Computed values

compound & space group & case & method & remark & result \\
\hline
Se3 Sr4 & R-3m & - & PET-OMat-S (machine-learned potential) & - & volume per atom 35.3 A^3/atom \\
Ag3 Cd3 Mg2 & P-6m2 & +1.6% [1-100] uniaxial strain & r²SCAN & - & calculated band-gap energy 0.00 eV \\
F2 K1 O8 Rb1 Se2 & P1 & (010)-plane biaxial strain: -2% & HSE06 & - & calculated direct band gap 5.709 eV \\
Ca1 O6 Te1 Zr1 & P312 & - & r²SCAN & - & E_f -2.58 eV/atom \\
Ag2 Al2 S3 Se1 & C2 & - & HSE06 & - & calculated band-gap energy 2.94 eV \\
Al1 Ir1 Lu1 & P-62m & (0001)-plane biaxial strain: -1.2% & r²SCAN & - & lowest zone-centre optic mode frequency (negative when imaginary) 76.56 1/cm \\
Au1 H6 Li1 Rb2 & I4/mmm & +0.5% [100] uniaxial strain & r²SCAN & - & calculated band-gap energy 2.83 eV \\
Au1 Pb2 Pt1 & R-3m & - & r²SCAN & - & calculated density 13.72 g cm⁻³; lattice constant a 4.047 Å; c-axis length 20.64 Å; shortest distance between gold and a neighbouring atom 2.977 Å \\
Cu2 Ga1 Mn1 & Fm-3m & - & r2SCAN-L & - & density of states N(E) averaged over approximately EF ± 0.2 eV 0.318 states/eV per atom; average Fermi velocity 7.916 10⁵ m/s; spin polarization around the Fermi energy -2.20 %; maximum atom-resolved spin moment 3.687 Bohr magnetons \\
C8H18N2S4 & C2/m & - & optB88-vdW & - & harmonic average of the effective mass of holes over crystal directions 3.004 m0 \\
Hf1 Ta3 Zn8 & P3m1 & - & MACE-MPA-0 (machine-learned potential) & - & volume per atom 15.2 A^3/atom \\
Al3 Cu1 Ni3 & R3m & - & SevenNet-0 (machine-learned potential) & - & lowest zone-centre optic mode frequency (negative when imaginary) 61.53 1/cm \\
C4 F2 O2 Tl1 & P-1 & +0.75% [010] uniaxial strain & HSE06 & doubtful: it relaxed to a cell whose proportions differ from the given one's by over 8% & calculated band-gap energy 4.46 eV \\
Al5 Ir2 Ta1 & I4/mmm & - & GGA-PBEsol & - & density of states N(E) averaged over approximately EF ± 0.2 eV 0.154 states/eV per atom; G_Hill 104.5 GPa; aggregate Young's modulus Y (VRH) 260.5 GPa; c11 309.9 GPa; c12 113.3 GPa; c13 109.8 GPa \\
Ca3 F2 Fe2 O5 & I4/mmm & - & MACE-MPA-0 (machine-learned potential) & - & lowest zone-centre optic mode frequency (negative when imaginary) -102.7 1/cm \\
Ag3 F7 Hf1 & Cm & - & GGA-PBEsol & - & calculated band-gap energy 1.44 eV \\